{"formula": "AlInBP3", "sg": "P3m1, no. 156", "case": "(11-20) slab, thickness t = 7.4 Å", "xc": "rMS-RPBEl", "calculated minimum direct energy gap [eV]": 1.179}
{"formula": "Fe3Al", "sg": "P4/mmm", "case": "Ru substituting for Fe (next to 2 Al and 12 Fe), 1 in 24", "xc": "DFT (PBEsol)", "density of states within about 0.4 eV of the Fermi energy [states/eV per atom]": 1.125, "DOS spin polarization near E_F [%]": -12.49, "net spin magnetization integrated over the cell [μ_B]": 44.69, "largest atomic spin magnetic moment [μ_B]": 2.358}
{"formula": "BiHgBaRb", "sg": "F-43m, no. 216", "case": "(110) slab, thickness t = 5.9 Å", "xc": "DFT (PBEsol)", "EA [eV]": 2.02}
{"formula": "KGeF2Cl", "sg": "P21/m, no. 11", "xc": "DFT (PBEsol)", "cell volume per atom [Å³ per atom]": 21.4}
{"formula": "Sc4Ru3Si", "sg": "P4/mmm", "case": "(110) surface, 4.6 Å film", "xc": "hybrid DFT (HSE06)", "calculated energy gap [eV]": 0.00}
{"formula": "brookite TiO2", "case": "(010) slab, thickness t = 9.2 Å", "xc": "hybrid DFT (HSE06)", "calculated energy gap [eV]": 4.10, "measured": "bulk TiO2 (brookite, Pbca): band gap 3.0 eV"}
{"formula": "MnMg2Cl6", "sg": "C2/m, no. 12", "xc": "HISS", "remark": "doubtful", "effective mass of electrons [m₀]": 1.35}
{"formula": "ZnLa2Mg", "sg": "P4/mmm, no. 123", "case": "Hf substituting for La, site fraction 1/16", "xc": "DFT (PBEsol)", "density of states within about 0.4 eV of the Fermi energy [states/eV per atom]": 0.927}
{"formula": "TaHfS3Se", "sg": "Pm, no. 6", "case": "2D slab, 1-layer", "xc": "HSEsol", "remark": "doubtful", "work function [eV]": 5.23}
{"formula": "Cu2VS4", "sg": "P-42m", "xc": "r2SCAN+D3(BJ)", "density of states within about 0.2 eV of the Fermi energy [states/eV per atom]": 0.772}
{"formula": "Sr2GeO4", "sg": "Fddd, no. 70", "case": "Ga substituting for Ge, site fraction 1/4", "xc": "r2SCAN+rVV10", "net spin magnetization integrated over the cell [μ_B]": 1, "largest atomic spin magnetic moment [μ_B]": 0.189}
{"formula": "MnFeGe", "sg": "Pmmn", "case": "(010) surface, 3.8 Å film", "xc": "DFT-LDA", "remark": "doubtful", "density of states within about 0.2 eV of the Fermi energy [states/eV per atom]": 1.188, "DOS spin polarization near E_F [%]": -47.68}
{"formula": "CrGeO4", "sg": "I41md, no. 109", "case": "(110) slab, thickness t = 4.4 Å", "xc": "r2SCAN+rVV10", "largest atomic spin magnetic moment [μ_B]": 1.702}
{"formula": "Y2IrNiAl", "sg": "Imm2", "case": "(100) surface, 4.1 Å film", "xc": "vdW-DF2", "remark": "doubtful", "density of states within about 0.2 eV of the Fermi energy [states/eV per atom]": 0.756}
{"formula": "Ti2TaSiGe5", "sg": "C2", "xc": "DFT (PBEsol)", "cell volume per atom [Å³ per atom]": 15.3}
{"formula": "Pb2NaRbAs2", "sg": "P3m1, no. 156", "case": "(11-20) slab, thickness t = 10.7 Å", "xc": "hybrid DFT (HSE06)", "calculated energy gap [eV]": 0.75}
{"formula": "InCoSc2", "sg": "P4/mmm, no. 123", "xc": "vdW-DF2", "remark": "doubtful: it includes the strain energy of another functional's geometry", "enthalpy of formation [eV atom⁻¹]": -0.38}
{"formula": "YHfIr2", "sg": "P4/mmm", "case": "(110) surface, 9.1 Å film", "xc": "WC", "work function [eV]": 3.87}
{"formula": "CdMg2S2Se", "sg": "Cmc21, no. 36", "xc": "hybrid DFT (HSE06)", "enthalpy of formation [eV atom⁻¹]": -1.26}
{"formula": "Ti2NbGe2", "sg": "P4/mbm", "case": "(100) surface, 10.2 Å film", "xc": "DFT (PBEsol)", "density of states within about 0.2 eV of the Fermi energy [states/eV per atom]": 0.860}
{"formula": "SnCdK2", "sg": "Cmcm, no. 63", "case": "neutral Sn interstitial, 32-atom simulation cell", "xc": "r2SCAN+D3(BJ)-ATM", "calculated highest occupied to lowest unoccupied eigenvalue gap [eV]": 0.123}
{"formula": "NbCaB4", "sg": "P6/mmm, no. 191", "case": "(11-20) slab, thickness t = 6.2 Å", "xc": "SOGGA", "remark": "doubtful: it includes the strain energy of another functional's geometry", "surface energy per unit area [J m⁻²]": 3.00}
{"formula": "AlIn3N4", "sg": "Pm, no. 6", "case": "neutral Al vacancy defect (site 1 of 2), 32-atom simulation cell", "xc": "DFT (PBEsol)", "remark": "doubtful: the moment doesn't fit the electron count, so bands are partly filled on this k-mesh", "net spin magnetization integrated over the cell [μ_B]": 2.878, "largest atomic spin magnetic moment [μ_B]": 0.561}
{"formula": "SnGe2Si7", "sg": "Imm2", "case": "neutral Si-on-Sn antisite, 50-atom cell", "xc": "GFN1-xTB (tight binding)", "calculated maximum bandgap in the neighbourhood of the Fermi energy [eV]": 0.298, "calculated highest occupied to lowest unoccupied eigenvalue gap [eV]": 0.298}